Simulation summary

crystal & system & functional & remark & mean absolute ¹⁷O NQCC (C_Q) over all O nuclei [MHz] & mean abs(C_Q) of ¹⁷O (47 sites, O–metal CN = 3) [MHz] & mean abs(C_Q) of ¹⁷O (61 sites, O–metal CN = 4) [MHz] \\
\hline
amorphous In-Ga-O with In:Ga = 2:1 & 108 O atoms, pristine structure from quench run 5 & r²SCAN with semicore states & such values missed their lab check; a learned potential made the glass & 3.42 & 4.78 & 2.37 \\